Formula & Symmetry & Case & Method & Fraction of the mode's kinetic energy on an N atom 1.71 Å from the defect's Be (largest fraction among 3 such atoms) & Fraction of the mode's kinetic energy on an N atom 1.71 Å from the defect's Be (2nd largest fraction among 3 such atoms) & Kinetic energy distribution (KED) fraction for the 3rd most contributing of 3 N atoms located 1.71 Å from the defect Be \\
\hline
wurtzite GaN & P63mc & As on N's site next to interstitial Be, charge +2, Cs symmetry, local vibrational mode: the 3rd highest of 7, mostly of atoms other than the defect's Be, in a phonon gap & DFT-r2SCAN & 0.37 & 0.35 & 0.15 \\